Computed values

BaCdBiAs (I4/mmm) by r²SCAN → calculated density 7.20 g cm⁻³, cohesive energy E_c 2.84 eV per atom, Fermi-level density of states 0.091 per eV per atom
MgAu(CN)3 (C2/m) by r²SCAN → calculated density 3.80 g cm⁻³, decomposition energy (negative if stable) 402 meV/atom, cohesive energy E_c 5.27 eV per atom
NaAu2 (Fd-3m) by GGA-PBE → calculated density 11.08 g cm⁻³, decomposition energy (negative if stable) -72 meV/atom, cohesive energy E_c 2.76 eV per atom, Fermi-level density of states 0.26 per eV per atom
SrVN2 (P4/nmm) by r²SCAN → calculated density 4.97 g cm⁻³
K3OsN3 (C2/m) by r2SCAN+rVV10 → calculated density 4.41 g cm⁻³, decomposition energy (negative if stable) 123 meV/atom, cohesive energy E_c 3.86 eV per atom
KRa2CuO4 (I4/mmm) by r²SCAN → calculated density 7.13 g cm⁻³, cohesive energy E_c 4.27 eV per atom
FeCoSi (P-3m1) by r2SCAN+rVV10 → calculated density 7.45 g cm⁻³, decomposition energy (negative if stable) 36 meV/atom, cohesive energy E_c 5.28 eV per atom, Fermi-level density of states 0.21 per eV per atom
BaIrSi (P4/nmm) by GGA-PBE → calculated density 6.97 g cm⁻³, decomposition energy (negative if stable) -27 meV/atom, cohesive energy E_c 5.33 eV per atom, Fermi-level density of states 0.74 per eV per atom
Cs2TeF6 (P-3m1) by r²SCAN → calculated density 4.64 g cm⁻³, cohesive energy E_c 3.62 eV per atom
K6Te5 (C2/m) by GGA-PBE → calculated density 3.08 g cm⁻³, decomposition energy (negative if stable) 38 meV/atom, cohesive energy E_c 2.43 eV per atom
Cs2SbI6 (Fm-3m) by r²SCAN → calculated density 4.63 g cm⁻³, decomposition energy (negative if stable) 24 meV/atom, cohesive energy E_c 2.27 eV per atom, Fermi-level density of states 0.41 per eV per atom
ScTiN2 (I41/amd) by r²SCAN → calculated density 4.86 g cm⁻³, decomposition energy (negative if stable) 26 meV/atom, cohesive energy E_c 6.61 eV per atom, Fermi-level density of states 0.33 per eV per atom
Na2Ba2Te3 (R-3m) by GGA-PBE → calculated density 4.26 g cm⁻³, decomposition energy (negative if stable) 4 meV/atom, cohesive energy E_c 3.32 eV per atom
Na2MgSe2 (Pbcn) by r²SCAN → calculated density 2.93 g cm⁻³, decomposition energy (negative if stable) 18 meV/atom, cohesive energy E_c 3.13 eV per atom
PdPb2 (I4/mcm) by r2SCAN+rVV10 → calculated density 12.45 g cm⁻³, decomposition energy (negative if stable) -13 meV/atom, cohesive energy E_c 3.78 eV per atom, Fermi-level density of states 0.49 per eV per atom
CsInSn2Se6 (P1) by r2SCAN+rVV10 → calculated density 4.99 g cm⁻³, decomposition energy (negative if stable) -3 meV/atom, cohesive energy E_c 3.39 eV per atom; vs observed: CsInSn2Se6 (trigonal): density = 5.02 g/cm³ (X-ray density)
perovskite RbMnF3 (Pm-3m) by r2SCAN+U → calculated density 4.29 g cm⁻³, decomposition energy (negative if stable) -26 meV/atom; vs observed: density = 4.298 g/cm³ (single crystal, 298 K, X-ray lattice constant)
Cs4Mn3V4O15 (C2/m) by r²SCAN → calculated density 3.88 g cm⁻³, decomposition energy (negative if stable) 38 meV/atom, cohesive energy E_c 5.25 eV per atom
K2AgMgF6 (P4/mmm) by r²SCAN → calculated density 3.69 g cm⁻³, decomposition energy (negative if stable) 29 meV/atom, cohesive energy E_c 3.94 eV per atom
LaCrSe3 (Cmcm) by r²SCAN → calculated density 6.15 g cm⁻³, cohesive energy E_c 4.57 eV per atom
Cr(OH)2 (P1) by r²SCAN → calculated density 3.16 g cm⁻³, cohesive energy E_c 4.11 eV per atom
SrPb3 (I4/mmm) by DFT-LDA → calculated density 10.04 g cm⁻³, Fermi-level density of states 0.54 per eV per atom
La3HfAs5 (P63/mcm), spin-unpolarized by r²SCAN → calculated density 7.41 g cm⁻³, cohesive energy E_c 5.08 eV per atom, Fermi-level density of states 0.218 per eV per atom
Mn16Ge9 (I4/mmm) by r²SCAN → calculated density 5.86 g cm⁻³, decomposition energy (negative if stable) 105 meV/atom, cohesive energy E_c 3.55 eV per atom, Fermi-level density of states 0.32 per eV per atom